Simulation summary

In2O3 in the amorphous state, In atom (with a share of the trapped electrons; neighbours O at 2.13, 2.19, 2.28 and 2.61 Å; nearest metal In at 3.04 Å; 1.51 Å from the defect) at an O vacancy (charge 0; the missing O was bonded to 3 In; nearest metals In at 1.5 Å, In at 1.8 Å, In at 3.0 Å, In at 3.6 Å and In at 3.7 Å) / LAK on r2SCAN geometries (remark: such values missed their lab check, which had only other elements; a learned potential made the glass) / quadrupole coupling constant C_Q of ¹¹⁵In: -249 MHz / asymmetry parameter η of the electric field gradient tensor: 0.38